Simulation summary

PoTeCl$_2$ (C2/m) by r2SCAN+D3(BJ) → density 5.731 g/cm³, mean distance to the nearest neighbour 2.745 Å, lattice constant a 13.41 Å, lattice constant b 4.158 Å, lattice constant c 10.38 Å, β of the conventional cell 125.3 °
cubic perovskite CsHgF3 (Pm-3m), -3.6% biaxial strain in the (111) plane, other dimensions held by LDA (VWN) → theoretical band gap 0.4 eV
cobalt hexafluorozirconate (R$\bar{3}$) by PBEsol+SOC (remark: doubtful: the run may have ended in a false, metastable or unconverged electronic or spin state) → largest spin moment on one atom 2.697 μB, largest orbital moment on one atom, in size 0.349 μB
Pt$_3$Se$_4$Te$_2$ (P3m1), at 1 GPa by HSE06+D3(BJ) → volume 20 Å³/atom
Nb$_2$TiB$_6$ (R$\bar{3}$m) by DFT-HSE06 → elastic constant C33 503.1 GPa, elastic constant C44 266.4 GPa, Poisson's ratio (Hill average) 0.167, longitudinal speed of sound in a polycrystal 10.15 km/s, transverse speed of sound in a polycrystal 6.417 km/s, elastic Debye temperature 1015 K
GaInFeMn (Pmmm), -3% biaxial strain in the (010) plane by DFT-r2SCAN (remark: without LO-TO splitting) → top optical phonon 244 cm-1
T2-Al$_2$MgC$_2$ by DFT-r2SCAN (remark: without LO-TO splitting) → top optical phonon 664 cm-1
PtCl3I (C2/m, no. 12), -1.2% (001) biaxial strain by rVV10 → lowest optical phonon at the zone centre (negative if imaginary) 58.94 cm⁻¹
Ag$_3$SbTe$_4$ (C2/m) by DFT-r2SCAN → volume 27 Å³/atom
ZnAl2Te4 (Fd-3m) by PET-MAD-S 1.6 (machine-learned potential) → volume 28 Å³/atom
cubic CsCdCl3 (Pm-3m), +4.5% biaxial strain in the (001) plane, other dimensions held by DFT-PBEsol → energy relative to the unstrained cell 24.33 meV/atom, mean in-plane stress, positive in tension 2.874 GPa
HfAuIn (F-43m) by TASK → theoretical band gap 0.7 eV
AlBAs$_2$ (R3m), at 15 GPa by DFT-r2SCAN → volume 16 Å³/atom
ZrMoTi2Si4 (Pm) by PET-OMAD-S (machine-learned potential) (remark: without LO-TO splitting) → top optical phonon 435 cm-1
ZnSrBaAs$_2$ (Cmc2$_1$) by DFT-HSE06 → volume 29 Å³/atom
Ga$_2$In$_3$B$_2$P$_7$ (R3m) by DFT-HSE06 → theoretical band gap 0.5 eV
potassium aurate (Cmcm), -0.75% biaxial strain in the (001) plane by DFT-PBEsol → theoretical smallest direct gap 1.967 eV
PtPdBr$_6$ (R$\bar{3}$) by PET-OMat-S (machine-learned potential) → bulk modulus 24 GPa
TaO (R-3m) by SCAN+rVV10 → theoretical band gap 0.0 eV
PbS (P21/m), at 1.5 GPa by HLE16 → mean electronic relative permittivity 7.037, long-wavelength refractive index (mean over directions) 2.653; vs measured: PbS (Fm-3m) at ambient pressure: refractive index 3.91; PbS (cubic, Fm-3m) at ambient pressure: electronic permittivity 17
Co$_2$Ca$_2$Ge$_2$C (C2/m) by PET-OMat-S (machine-learned potential) → volume 17 Å³/atom
Ca2PdNiZn (Imm2) by DFT-PBEsol → lowest optical phonon at the zone centre (negative if imaginary) 102.4 cm⁻¹
In2TeS (Pmn21) by HSE12 → theoretical band gap 1.4 eV
ordered Mg$_{0.5}$Hg$_{0.5}$Te (P3m1), at 1 GPa by SG4 → volume 33 Å³/atom
Al$_2$InBP$_4$ (R3m), at 4 GPa by DFT-PBEsol → volume 19 Å³/atom
CoCa$_3$C$_4$ (C2/m) by DFT-PBEsol → bulk modulus 76 GPa
niobium phosphide (R3m) by DFT-PBEsol → resistivity times mean free path, ρλ (in the basal plane) 10.65 10⁻¹⁶ Ω m², resistivity times mean free path, ρλ (along c) 13.89 10⁻¹⁶ Ω m²
Al$_2$In$_3$P$_2$Sb$_3$ (R3m), -3% biaxial strain in the (0001) plane by GAM → theoretical band gap 0.0 eV
ZnN$_6$ (P2$_1$/c), +0.5% biaxial strain in the (100) plane by HSE12s → theoretical smallest direct gap 5.486 eV
InPtY$_2$ (P4/mmm) by DFT-PBEsol → bulk modulus 83 GPa
CoNiB2 (Amm2), at 4 GPa by DFT-PBEsol → volume 8 Å³/atom
ZrSiN$_2$O (Cc) by HSE06+BSE → binding energy of the lowest direct exciton 0.869 eV, energy of the lowest bright exciton 3.917 eV, refractive index at 589 nm with excitons 2.159